When the (11-20) face of cadmium zinc selenide CdZn4Se5 (#160) (6.1 Å thick film) is calculated with DFT-LDA, the VBM depth below vacuum is 5.74 eV.